- Zr₂Ga (I4/mcm): r2SCAN intraband plasma frequency Ω_p 4.1 eV, rms electron speed at E_F 0.40 ×10⁶ m/s, total density of states at E_F (spin up + spin down) 0.82 per eV per atom, electron-phonon coupling strength 0.54, transport electron-phonon coupling constant 0.56, median phonon energy weighted by α_tr²F(ω)/ω 16 meV
- L12 Pt3In (Pm-3m): PBEsol+SOC intraband plasma frequency Ω_p 3.9 eV, rms electron speed at E_F 0.35 ×10⁶ m/s, total density of states at E_F (spin up + spin down) 0.73 per eV per atom, electron-phonon coupling strength 0.37, transport electron-phonon coupling constant 0.38, median phonon energy weighted by α_tr²F(ω)/ω 11 meV
- V₃B₄ (Immm): r2SCAN plasma frequency along the a axis 5.3 eV, plasma energy ħω_p in the b direction 4.8 eV, plasma energy along the c axis 4.9 eV
- Fe₇Co (Immm): PBEsol Drude plasma energy ħω_p in the majority-spin channel 4.5 eV, majority-spin density of states at the Fermi level 0.58 per eV per atom, majority-spin electron–phonon coupling constant λ 0.23, majority-spin transport electron-phonon coupling constant 0.25, spin-resolved plasma frequency (minority channel) 3.0 eV, N(E_F) for minority spin 0.26 per eV per atom
- Mn5Ge3 (P63/mcm): PBEsol Drude plasma energy ħω_p in the majority-spin channel 1.9 eV, majority-spin density of states at the Fermi level 0.26 per eV per atom, majority-spin electron–phonon coupling constant λ 0.40, majority-spin transport electron-phonon coupling constant 0.40, spin-resolved plasma frequency (minority channel) 1.4 eV, N(E_F) for minority spin 0.52 per eV per atom
- Zr₅Ga₃O (P6₃/mcm): r2SCAN intraband plasma frequency Ω_p 2.4 eV, rms electron speed at E_F 0.25 ×10⁶ m/s, Allen–Dynes logarithmically averaged phonon energy 13 meV, α²F(ω)/ω-weighted RMS phonon energy 17 meV, EPC constant λ × second moment of the phonon energy ⟨ω²⟩ 250 meV², median phonon energy weighted by α²F(ω)/ω 13 meV
- Ba2TaO4 (I4/mmm): PBEsol+SOC intraband plasma frequency Ω_p 3.3 eV, rms electron speed at E_F 0.48 ×10⁶ m/s, total density of states at E_F (spin up + spin down) 0.28 per eV per atom, electron-phonon coupling strength 0.37, transport electron-phonon coupling constant 0.38, median phonon energy weighted by α_tr²F(ω)/ω 27 meV
- Sr3Mg6In5 (Immm): r2SCAN intraband plasma frequency Ω_p 3.4 eV, rms electron speed at E_F 0.47 ×10⁶ m/s, total density of states at E_F (spin up + spin down) 0.55 per eV per atom, electron-phonon coupling strength 0.57, transport electron-phonon coupling constant 0.56, median phonon energy weighted by α_tr²F(ω)/ω 9.6 meV
- B11 TiAu (P4/nmm): PBEsol+SOC intraband plasma frequency Ω_p 3.9 eV, rms electron speed at E_F 0.43 ×10⁶ m/s, Allen–Dynes logarithmically averaged phonon energy 16 meV, α²F(ω)/ω-weighted RMS phonon energy 22 meV, EPC constant λ × second moment of the phonon energy ⟨ω²⟩ 110 meV², median phonon energy weighted by α²F(ω)/ω 14 meV
- CaCo2Si2 (I4/mmm): r2SCAN intraband plasma frequency Ω_p 4.1 eV, rms electron speed at E_F 0.56 ×10⁶ m/s, total density of states at E_F (spin up + spin down) 0.31 per eV per atom, electron-phonon coupling strength 0.18, transport electron-phonon coupling constant 0.19, median phonon energy weighted by α_tr²F(ω)/ω 26 meV
- Sc₂MgGa₂ (P4/mbm): r2SCAN plasma frequency along the a axis 3.1 eV, plasma energy along the c axis 4.2 eV
- SmCuSb2 (P4/nmm): r2SCAN plasma frequency along the a axis 6.0 eV, plasma energy along the c axis 2.0 eV
- hexagonal PtSn: r2SCAN plasma frequency along the a axis 8.1 eV, plasma energy along the c axis 5.9 eV
- LaRh₂Si₂ (I4/mmm): r2SCAN plasma frequency along the a axis 3.4 eV, plasma energy along the c axis 5.2 eV
- SmGaSb₂ (C222₁): r2SCAN plasma frequency along the a axis 4.0 eV, plasma energy ħω_p in the b direction 1.1 eV, plasma energy along the c axis 4.0 eV
- Ba₂IrO₃ (Immm): r2SCAN plasma frequency along the a axis 5.2 eV, plasma energy ħω_p in the b direction 0.75 eV, plasma energy along the c axis 0.17 eV